Calculated properties

formula	space group	system	experiment	method	remark	result
orthorhombic ordered Cs1.5Rb0.5PdH2	Amm2, no. 38	-	-	DFT (LDA)	-	mean atomic volume 23.2 Å³ per atom
hexagonal Na3TeH	P6_3/mmc, no. 194	arsenic substituting for tellurium, 1 in 6	-	mBJ	-	net magnetic moment of the simulation cell (spin only) 1 μB; max. atomic spin moment ms 0.376 μB
trigonal TiTa3V8	P3m1, no. 156	neutral vacancy on the vanadium sublattice (site 1 of 4), 36-atom cell, from the pure elements	-	GAM	doubtful: it includes the strain energy of another functional's geometry	defect formation enthalpy ΔHf 3.07 eV
monoclinic Zr8N2O	C2/m, no. 12	neutral vacancy on the nitrogen sublattice, 33-atom cell, from the pure elements	-	r2SCAN+SOC	doubtful: it includes the strain energy of another functional's geometry	defect formation enthalpy ΔHf 4.50 eV
YGa2Sb	P4/mmm	As substituting for Sb, 1 in 8	-	r2SCAN+SOC	-	substitution energy -0.17 eV
tetragonal Co2ZrSi2	I4/mmm, no. 139	strontium substituting for zirconium, 1 in 5	-	HSE12s	-	electronic density of states near the Fermi level (within about 0.4 eV) 0.271 states/eV per atom
In2Si2O7	C2/m	Rh substituting for Si, 1 in 6	-	DFT-r2SCAN	-	unit-cell edge length a 6.674 angstrom; unit-cell parameter b 8.717 angstrom; lattice constant c 4.756 angstrom; mean distance between the dopant and its 4 nearest neighbours 1.914 angstrom; relative variation of the volume per atom 2.074 %
monoclinic Ga6P5Sb(010)	Cm, no. 8	17.6 Å film	-	mBEEF	-	ionization energy 5.11 eV
stibnite Sb2S3	Pnma	Cu substituting for Sb (5-fold site), 1 in 16	undoped Sb2S3 (orthorhombic, Pnma): band gap 1.72 eV (298 K, direct)	TASK	-	computed largest energy gap near the Fermi level 1.593 eV; computed ε(lowest unoccupied) − ε(highest occupied) 0.000 eV
monoclinic Lu2Si2O7	C2/m, no. 12	hydrogen substituting for oxygen (site 3 of 3), 1 in 28	-	vdW-DF-cx	doubtful: it includes the strain energy of another functional's geometry	substitution energy 6.54 eV
KNaPH	P3m1	(11-20) surface, 14.9 Å film	-	HISS	-	computed minimum direct energy gap 1.942 eV
BaIn2Te4	I422	(100) surface, 16.9 Å film	-	DFT-HSE06	-	ionization energy 5.93 eV